DFT results

With r2SCAN+rVV10, we obtain for MnHg₃S₂F₆ [P3̄m1, #164] (remark: the magnetic order is undecided) a largest local moment of 2.44 μB, a saturation magnetization of 0.00 T and an E(lowest non-FM order) − E(FM) of 0.0 meV per magnetic atom.

With PBE, we obtain for VGaO₃ [R3c, #161] a volume of 10.2 Å³/atom.

Calculations on Cr2B3 [Cmcm] with r2SCAN yield a ρ_calc of 5.60 g/cm^3. Experiment gives it a density of 5.6 g/cm³ (orthorhombic).

With r2SCAN+rVV10, we obtain for stannite HgCu₂SiTe₄ a shear modulus of 24 GPa and an E of 63 GPa.

Calculations on CsNaAu2S2 [Cm] with r2SCAN+rVV10 yield a formation energy from the elements of -0.76 eV atom⁻¹.

Calculations on AuTi₃H₃ [Pm3̄n, #223] with r2SCAN yield a ρ_calc of 7.80 g/cm^3, a signed distance to the hull of all other phases (positive above) of -1 meV per atom, an energy of cohesion of 4.01 eV atom⁻¹ and a D(E_F) of 0.34 per eV per atom.

With HSE06, we obtain for GaAgI₄ [Cmcm, #63] a calculated direct band gap of 2.62 eV.

Calculations on MnBa₂O₃ [C2/c, #15] with r2SCAN yield a largest local moment of 3.60 μB, a saturation magnetization of 0.00 T and an E(lowest non-FM order) − E(FM) of -182 meV per magnetic atom.

With r2SCAN, we obtain for ReNpB₄ [Cmmm, #65] a formation energy from the elements of -0.58 eV atom⁻¹.

Calculations on BeTiSi [Pnma, #62] with r2SCAN yield a ρ_calc of 3.84 g/cm^3, a signed distance to the hull of all other phases (positive above) of -37 meV per atom, an energy of cohesion of 4.97 eV atom⁻¹ and a D(E_F) of 0.28 per eV per atom.

With r2SCAN, we obtain for AgNaO₂ [C2/m, #12] (remark: the crystal is unstable) an energy required to liberate one O₂ molecule of 0.82 eV per molecule.

With r2SCAN, we obtain for quadruple perovskite Mn₄Cu₃YbO₁₂ a formation energy from the elements of -1.86 eV atom⁻¹.

Calculations on MnCa₂O₄ [I4/mmm, #139] with r2SCAN+U yield a magnetic moment of 0.00 μB/atom.

Calculations on ScNdSi [I4/mmm, #139] with PBE yield a volume of 24.4 Å³/atom.

With r2SCAN, we obtain for Cs₃PO₃Se [P2₁/m, #11] a formation energy from the elements of -2.08 eV atom⁻¹.

With r2SCAN+D4, we obtain for ScMoO₇I [P1̄, #2] a formation energy from the elements of -1.94 eV atom⁻¹.